First-principles data

r²SCAN+U predicts that Ba2Fe2O5 (dibarium ferrite) (space group P4/mmm) has a nearest neighbours (Fe–O) of 1.89 Å and a nearest neighbours (Ba–O) of 2.73 Å.
r²SCAN+rVV10 gives Ca2SnI6 (space group P-31m) a nearest neighbours (Ca–I) of 3.13 Å and a nearest neighbours (Sn–I) of 3.18 Å.
r²SCAN gives ScTiCu4Sn2 (space group P4/mmm) a nearest neighbours (Cu–Sn) of 2.70 Å, a nearest neighbours (Ti–Cu) of 2.70 Å and a nearest neighbours (Sc–Cu) of 2.76 Å.
r²SCAN predicts that RhPdGa2 (space group C2/m) has a nearest neighbours (Rh–Ga) of 2.60 Å and a nearest neighbours (Pd–Ga) of 2.61 Å.
r²SCAN predicts that CaMnHf2N4 (space group Cmcm) has a nearest neighbours (Mn–N) of 1.96 Å, a nearest neighbours (Hf–N) of 2.10 Å and a nearest neighbours (Ca–N) of 2.42 Å.
r²SCAN gives Ag2Au5Zn4 (space group P-1) a nearest neighbours (Au–Zn) of 2.61 Å, a nearest neighbours (Zn–Zn) of 2.62 Å and a nearest neighbours (Ag–Zn) of 2.69 Å.
r²SCAN+rVV10 gives C6H6BrCuNO4 (space group P21/c) a nearest neighbours (H–O) of 0.98 Å, a nearest neighbours (H–C) of 1.08 Å, a nearest neighbours (C–O) of 1.24 Å, a nearest neighbours (N–O) of 1.32 Å, a nearest neighbours (N–C) of 1.35 Å and a nearest neighbours (Cu–O) of 1.93 Å.
r²SCAN predicts that Ag8Au3 (space group C2/m) has a nearest neighbours (Ag–Au) of 2.89 Å and a nearest neighbours (Ag–Ag) of 2.90 Å.